{"compound": "AlBaPt2", "space_group": "Pmmn, no. 59", "method": "DFT (r2SCAN)", "zz component of the Pt electric-field-gradient tensor in its principal axis system [×10²¹ V/m²]": 25.0, "Pt-site field-gradient asymmetry parameter": 0.43}